Computed values

r2SCAN predicts that Ba8RhPd2Ag (P2/m) has an elastic constant C44 of 9.8 GPa, an elastic constant C55 of 11.7 GPa, an elastic constant C66 of 8.2 GPa, an elastic constant C15 of 0.3 GPa, an elastic constant C25 of 0.6 GPa and an elastic constant C35 of 0.2 GPa.
r2SCAN predicts that Nb4Ru5In (P4/mmm) has an elastic constant C11 of 244 GPa, an elastic constant C12 of 234 GPa, an elastic constant C13 of 188 GPa, an elastic constant C33 of 278 GPa, an elastic constant C44 of 75.9 GPa and an elastic constant C66 of 81.0 GPa.
r²SCAN+U predicts that orthorhombic MnO3Tb has an elastic constant C11 of 226 GPa, an elastic constant C12 of 152 GPa, an elastic constant C13 of 111 GPa, an elastic constant C22 of 301 GPa, an elastic constant C23 of 130 GPa and an elastic constant C33 of 272 GPa.
r2SCAN predicts that Ca3N5Y3 (#2) has an elastic constant C11 of 194 GPa, an elastic constant C12 of 48.7 GPa, an elastic constant C13 of 37.7 GPa, an elastic constant C22 of 180 GPa, an elastic constant C23 of 68.5 GPa and an elastic constant C33 of 156 GPa.